With ensemble Monte Carlo (on r2SCAN's valleys corrected by HSE06, with an input set by hand), we obtain for trigonal PbGe5O12 [P-31m] (bands: hse06, direction: fastest, kelvin: 300, field: 300, length: 50, alpha: 0.46) (remark: with an input chosen by hand) a drift velocity of electrons at 300 kV/cm of 2.84 10⁷ cm/s, a mean energy of electrons at 300 kV/cm of 0.426 eV, a mean velocity of electrons over their first 50 nm at 300 kV/cm of 2.95 10⁷ cm/s and an electron mobility along the field by Monte Carlo of 520 cm²/(V s).